Calculated properties

According to DFT (LDA), Co2Pt3Ni [C2/m, No. 12] ((001)-plane biaxial strain: -1.5%) has a net magnetic moment μ of 0.85 Bohr magnetons per atom.
According to DFT-r2SCAN, a sheet of CrOF has a minimum optical phonon frequency ω_min at the Γ point (imaginary modes negative) of 150.1 cm⁻¹.